First-principles data

strained cells' levels (r2SCAN, without spin-orbit coupling) predicts that Cu2HgSiS4 (Pmn21) has a hole deformation potential of 1.4 eV. strained cells' levels (r2SCAN, without spin-orbit coupling) predicts that half-Heusler ThPtSn has a hole deformation potential of 1.6 eV. strained cells' levels (r2SCAN, without spin-orbit coupling) predicts that CsSn2(AsO4)3 (R-3) (temperature: 900, bands: hse06, carriers: holes, doping: 19) has a hole deformation potential of 1.3 eV. strained cells' levels (r2SCAN, without spin-orbit coupling) predicts that Sr3TaAs3O (Pnma) has a hole deformation potential of 2.3 eV.